Calculated properties

compound & system & functional & remark & quadrupole coupling constant C_Q of ¹¹⁵In [MHz] & η (EFG) \\
\hline
a-InGaZnO$_4$ (low density, 5.53 g/cc) & In atom (bonded to 6 O; 3.46 Å from the defect) at interstitial H (charge +1; as a hydroxyl; nearest metals Ga at 2.4 Å, Ga at 2.5 Å, In at 2.7 Å, Ga at 2.8 Å and In at 3.5 Å) & r2SCAN meta-GGA & such values missed their lab check, which had only other elements; a learned potential made the glass; the sign means little, as η is near 1 & -142 & 0.92 \\